Computed values

[r2SCAN] tetragonal SnZn2Se4 (I-4, #82): direction-averaged hole mass mh (harmonic mean) = 0.314 m_0
[r2SCAN] tetragonal Ac2ZnO4 (I4/mmm, #139), +0.5% biaxial strain in the (001) plane: direction-averaged hole mass mh (harmonic mean) = 0.707 m_0, E_strain = 0.495 meV atom⁻¹, average in-plane stress (σxx + σyy)/2 (tensile > 0) = 1.185 GPa
[LAK] monoclinic AgYSSe (P21, #4), at 4 GPa: direction-averaged hole mass mh (harmonic mean) = 0.550 m_0
[mTASK] triclinic C6H8B2O4 (P-1, #2), +2.4% biaxial strain in the (010) plane, other dimensions held (remark: doubtful): direction-averaged hole mass mh (harmonic mean) = 2.160 m_0
[PBEsol] LiAgPb2Cl6 (R3) (remark: doubtful): direction-averaged hole mass mh (harmonic mean) = 5.952 m_0
[rVV10] cubic C4H12Br4FeAs (F-43m, #216): direction-averaged hole mass mh (harmonic mean) = 1.052 m_0, G_VRH = 5.38 GPa, Hill Young's modulus EH = 13.76 GPa, C11 = 17.28 GPa, C12 = 6.95 GPa, C44 = 5.52 GPa
[GLLB-SC] monoclinic TiBaS4 (C2/c, #15) (remark: doubtful): direction-averaged hole mass mh (harmonic mean) = 1.250 m_0
[PBEsol] rhombohedral Sc3InN4 (R3m, #160): direction-averaged hole mass mh (harmonic mean) = 0.620 m_0
[SCC-DFTB+LJ (tight binding)] C18H10S4 (P-1) (remark: doubtful): direction-averaged hole mass mh (harmonic mean) = 7.045 m_0
[PBEsol+D3(BJ)] As2S3 (P21/m), on the lattice of Sb2S3: direction-averaged hole mass mh (harmonic mean) = 0.351 m_0
[EV93] trigonal Al4Ga3InN8 (P3m1, #156), +2.25% uniaxial strain along [0001]: direction-averaged hole mass mh (harmonic mean) = 0.807 m_0
[WC] orthorhombic SnZrPb2O6 (Pmm2, #25), +2% biaxial strain in the (001) plane (remark: doubtful): direction-averaged hole mass mh (harmonic mean) = 1.746 m_0
[HSE12s] trigonal TlHgRbCl6 (P312, #149) (remark: doubtful): direction-averaged hole mass mh (harmonic mean) = 4.199 m_0
[mTASK] trigonal KCsTeSe (P3m1, #156), -1.2% uniaxial strain along [11-20]: direction-averaged hole mass mh (harmonic mean) = 2.884 m_0
[r²SCAN+rVV10] AlB2N3 (C2/m) (remark: doubtful): direction-averaged hole mass mh (harmonic mean) = 1.025 m_0
[LDA] GaSc3N4 (Imm2): direction-averaged hole mass mh (harmonic mean) = 0.393 m_0
[r²SCAN-L] trigonal Pt2HfSe3Te3 (P31m, #157): direction-averaged hole mass mh (harmonic mean) = 0.838 m_0
[PBEsol+D3(BJ)] monoclinic C6H3Cl3 (C2/c, #15), -1.6% biaxial strain in the (001) plane: direction-averaged hole mass mh (harmonic mean) = 2.101 m_0
[PBEsol] rhombohedral Zn3HgCdTe5 (R3m, #160): direction-averaged hole mass mh (harmonic mean) = 0.109 m_0
[WC] cubic TaAlPb2O6 (Fm-3m, #225): direction-averaged hole mass mh (harmonic mean) = 0.429 m_0
[r²SCAN+D3(BJ)] monoclinic C5FeO5 (C2/c, #15), at 6 GPa (remark: doubtful): direction-averaged hole mass mh (harmonic mean) = 5.463 m_0
[r²SCAN+SOC] Cs2InBr5 (P4/mmm), on the lattice of Cs2InCl5 (remark: doubtful): direction-averaged hole mass mh (harmonic mean) = 1.010 m_0
[GAM] tetragonal Na2H4InO4Br (P4/nmm, #129), on the lattice of Na2H4InO4Cl: direction-averaged hole mass mh (harmonic mean) = 1.583 m_0
[PBEsol] rhombohedral Cd2Pb3S3Te2 (R3m, #160): direction-averaged hole mass mh (harmonic mean) = 0.480 m_0